{"formula": "clean (100) surface of tungsten", "case": "one impact of a neutral 8 eV He atom, incident along the normal, on a line that passes 1.18 Å from W at the top and 1.37 Å from W 1.5 Å below the top, slab at 0 K", "xc": "r2SCAN molecular dynamics", "remark": "one trajectory, not a mean", "final kinetic energy of the remaining atoms after 124 fs [eV]": 0.39, "end-of-run PE gain (after 124 fs) [eV]": 0.59, "energy dissipated by the damping representing the surrounding solid by the end of the 124 fs run [eV]": 0.09}